Computed values

We ran PBEsol+D3 on Li2O [Fm-3m] (uniaxial [110] strain of +2.4%) and found that its strain energy per atom is 2.186 meV/atom and its σ (uniaxial, tension positive) is 3.615 GPa.

When KSe8 [I-4m2] is calculated with rev-vdW-DF2 (remark: doubtful: it relaxed to a cell whose proportions differ from the given one's by over 8%), the DOS within ~0.2 eV of E_F is 0.392 states/eV per atom.

We ran EAM (force field) on TiPdAl [P6_3/mmc] and found that its isotropic shear modulus μ (Hill approximation) is 25.81 GPa, its Hill-averaged Young's modulus is 70.85 GPa, its C11 is 142.4 GPa, its C12 is 80.08 GPa, its C13 is 51.52 GPa and its C33 is 182.3 GPa.

When MgZn [Cmcm] is calculated with r2SCAN, the DOS within ~0.2 eV of E_F is 0.289 states/eV per atom, the average Fermi velocity is 10.42 10⁵ m/s, the ħω_p (directional average) is 7.600 eV and the ρ_0λ averaged over transport directions is 10.41 10⁻¹⁶ Ω m².